crystal  symmetry  method  remark  magnetic moment [μB/atom]
monoclinic Cu2CoScO5  Pc, #7  r²SCAN+U  -  0.00
SnIr2O6  Pnnm  r²SCAN+rVV10  -  0.00
tetragonal BaGeAs2  I-42d, #122  r2SCAN  -  0.00
tetragonal LaYFe2Si2  P4/nmm, #129  r2SCAN  -  0.00
orthorhombic SrSc2O2  Pmmn, #59  r2SCAN  -  0.00
trigonal ZnScNb2N5  P3m1, #156  r2SCAN  -  0.00
orthorhombic TbInZrS5  Pnma, #62  r2SCAN  4f moments left out  0.00
monoclinic AgPtAuO2  P2/m, #10  r2SCAN  the magnetic order is undecided  0.04
Fe2Al2Si3  I4/mmm  r2SCAN  -  0.00
tetragonal Ni2Pd9AlTe2  P4/mmm, #123  r2SCAN  the magnetic order is undecided  0.17
tetragonal MnFe  P4/nmm, #129  r2SCAN  -  0.00
Fe3Co4  R-3  r2SCAN  -  2.33
tetragonal La2FeS4  I-4m2, #119  r²SCAN+rVV10  -  0.00
Ti4SiN3  P63/mmc  r2SCAN  -  0.00
K3MoCr2H12  C2/m  r2SCAN  the magnetic order is undecided  0.00
orthorhombic Lu6CdSnO12  Pcca, #54  HSE06  -  0.00